Simulation summary

According to DFT-r2SCAN, a Zn atom (with a share of the trapped electrons; neighbours O at 1.94, 2.00 and 2.20 Å; nearest metal In at 2.67 Å; 1.86 Å from the defect) at an O vacancy (charge 0; the missing O was bonded to 2 In, 1 Ga and 1 Zn; nearest metals In at 1.8 Å, Zn at 1.9 Å, Ga at 2.2 Å, In at 2.7 Å and Zn at 3.2 Å) in amorphous InGaZnO₄ (a-InGaZnO₄) (remark: not checked against measurements; a learned potential made the glass; with the core hole its sign may differ) has a ΔE_B(Zn 1s, initial state) with respect to the pristine-film Zn average of 0.76 eV and an initial-state Zn 1s core-level binding energy shift relative to the same atom in the defect-free structure of 0.66 eV.